Computed values

With ωB97M-V/SMD//B3LYP-D4, we obtain for the second transition state in the aqueous cleavage of the Si-C bond of SiF3-CH=CH2 (a cluster model of a low-k film, as made or after a plasma) by HF2⁻ (3 further explicit waters, etchant at 1 mol/L, associative path; at this point: Si-F forms and H transfer) a Si-C Wiberg bond order (bond to the leaving group) of 0.71, an IAO-derived charge of the silicon center of 1.91 e, an IAO charge q(C) of the leaving atom of -0.60 e and a Si-F Wiberg bond order (forming bond) of 0.20. With ωB97M-V/SMD//B3LYP-D4, we obtain for the second transition state in the aqueous cleavage of the Si-C bond of Si(OH)3-CH2Si(OH)3 (a cluster model of SiC or SiCO) by water (3 further explicit waters, in pure water, associative path; at this point: Si-C breaks and 3 H transfers) a Si-C Wiberg bond order (bond to the leaving group) of 0.18, an IAO-derived charge of the silicon center of 1.89 e and an IAO charge q(C) of the leaving atom of -1.27 e. With ωB97M-V/SMD//B3LYP-D4, we obtain for the second transition state in the aqueous cleavage of the Si-C bond of SiF3-CF3 (a cluster model of a low-k film, as made or after a plasma) by F⁻ (3 further explicit waters, etchant at 1 mol/L, associative path; at this point: Si-O forms) a Si-C Wiberg bond order (bond to the leaving group) of 0.63, an IAO-derived charge of the silicon center of 1.93 e, an IAO charge q(C) of the leaving atom of 0.54 e and a Si-O Wiberg bond order (forming bond) of 0.05. With ωB97M-V/SMD//B3LYP-D4, we obtain for the first intermediate in the aqueous cleavage of the Si-C bond of Si(OH)3-CH3 (a cluster model of a low-k organosilicate) by acid hydrolysis with H3O⁺ (1 further explicit water, etchant at 1 mol/L, dissociative path; at this point: with the bond broken and nothing in its place) a Si-C Wiberg bond order (bond to the leaving group) of 0.09, an IAO-derived charge of the silicon center of 2.00 e and an IAO charge q(C) of the leaving atom of -0.64 e.